crystal; space group; system; method; workfunction [eV]
TiCoB3; Cmcm, no. 63; (131)-oriented surface, no spin; r2SCAN; 4.80
Sr2NiGe3; Fmmm, no. 69; (110)-oriented surface, no spin; r2SCAN; 3.40